DFT results

HSEsol run on Ta4Ru3Al in P4/mmm finished: mean density of states in a window of roughly ±0.2 eV centred on EF = 0.687 states/eV per atom
DFT-PBEsol run on ThPd2Ge2, (100) film, ~8 Å thick finished: mean density of states in a window of roughly ±0.2 eV centred on EF = 0.756 states/eV per atom
DFT-r2SCAN run on AuIn (001) surface in Cmcm, d_slab = 8.5 Å finished: mean density of states in a window of roughly ±0.2 eV centred on EF = 0.423 states/eV per atom
DFT-PBEsol run on MgScNi, (001) film, ~8 Å thick, indexed on the ordered crystal's axes, outermost Mg replaced by In finished: mean density of states in a window of roughly ±0.2 eV centred on EF = 0.642 states/eV per atom
DFT-PBEsol run on Zr2MnRh, (110) film, about 11 Å thick, with Ni for the outermost Mn finished: mean density of states in a window of roughly ±0.2 eV centred on EF = 0.559 states/eV per atom
DFT-r2SCAN run on TiVGe (001) surface in Pnma, d_slab = 12.0 Å finished: mean density of states in a window of roughly ±0.2 eV centred on EF = 0.748 states/eV per atom
DFT (LDA) run on W4Mo5 in I4/mmm finished: mean density of states in a window of roughly ±0.2 eV centred on EF = 0.556 states/eV per atom
vdW-DF3-opt1 run on BaAsF (010) surface in C2/m, d_slab = 4.5 Å (remark: doubtful) finished: mean density of states in a window of roughly ±0.2 eV centred on EF = 0.323 states/eV per atom
DFT-r2SCAN run on BaLa2Co in P-3m1, (11-20) surface, 6.1 Å film finished: mean density of states in a window of roughly ±0.2 eV centred on EF = 1.291 states/eV per atom
r²SCAN+rVV10 run on Ti3FeIr2 (101) surface in P4/mmm, d_slab = 8.4 Å (remark: doubtful) finished: mean density of states in a window of roughly ±0.2 eV centred on EF = 0.646 states/eV per atom
DFT-r2SCAN run on Ru2CoAl3 in P4/mmm finished: mean density of states in a window of roughly ±0.2 eV centred on EF = 0.594 states/eV per atom
DFT-PBEsol run on Fe4CoPdNi2 (100) surface in I4mm, d_slab = 5.4 Å finished: mean density of states in a window of roughly ±0.2 eV centred on EF = 1.038 states/eV per atom, DOS spin polarization near EF = -62.51 %, maximum spin magnetic moment on a single atom = 2.996 μ_B
DFT-r2SCAN run on Ca2NiC2 in P-3m1 finished: mean density of states in a window of roughly ±0.2 eV centred on EF = 0.480 states/eV per atom, Hill-averaged shear modulus GH = 23.72 GPa, Hill-averaged Young's modulus = 64.73 GPa, νH = 0.364
DFT-PBEsol run on Ru4PdSi5 (110) surface in P4/mmm, d_slab = 8.3 Å finished: mean density of states in a window of roughly ±0.2 eV centred on EF = 0.420 states/eV per atom
DFT-PBEsol run on Pd5Zn4Al (101) surface in P4/mmm, d_slab = 9.0 Å finished: mean density of states in a window of roughly ±0.2 eV centred on EF = 0.424 states/eV per atom
DFT-PBEsol run on PdIn2 (111) surface in Fm-3m, d_slab = 18.3 Å (remark: doubtful) finished: mean density of states in a window of roughly ±0.2 eV centred on EF = 0.413 states/eV per atom